Calculated properties

r2SCAN+rVV10 predicts that the etch step (*Ge)(*GeH)Ge(OH)2 + H2O(g) → (*GeH)Ge(OH)3 + *GeH (H2O breaking the Ge-Ge back bond; once the site has reacted with 1 H2O) on Ge(110):H (1 H per top Ge) (simulation box with 1.36 nm² in-plane area) (remark: this method missed its lab check on barriers) has an activation energy from the adsorbed state of 1.07 eV, an energy of the transition state with respect to the infinitely separated reactants of 0.59 eV and a backward barrier of 0.98 eV. r2SCAN+rVV10 gives the ligand transfer F* + GaCl3 → Cl* + GaFCl2, which hands Cl to a top Sc atom (originally bonded to 5 F) on ScF3(100) at its fivefold site (1.62 nm² cell) (remark: this method missed its lab check on barriers; no saddle was found) an activation energy from the adsorbed state of 2.61 eV. r2SCAN+rVV10 gives the ligand transfer F* + AlCl(CH3)2 → CH3* + AlFCl(CH3), which hands CH3 to a top Ca atom (originally bonded to 7 F) on (111) facet of CaF2 (periodic surface cell, 1.52 nm² in area) (remark: this method missed its lab check on barriers; a lower path may exist; no saddle was found; the barrier may be largely the molecule's release from another site) an activation energy from the adsorbed state of 3.03 eV. RPBE//r2SCAN+rVV10 predicts that the reaction AsH3(g) + Cl* → AsH2* + HCl(g) (exchange with a surface group; the molecule's H atom bonds to the surface group's Cl atom, and the rest of the molecule stays on the surface) at a surface Al atom on (110) face of AlAs, otherwise bare (an adjacent As capped with H, A_cell = 1.36 nm²) (remark: not checked against measurements; the barrier may be largely the molecule's release from another site; the saddle may be that of another motion) has an activation energy from the adsorbed state of 1.68 eV, a barrier height measured from the separated reactants of 1.30 eV, an Ea,rev (from adsorbed products) of 0.05 eV and a maximum rise in energy from any state to a later one on the full reaction and desorption profile of 1.70 eV.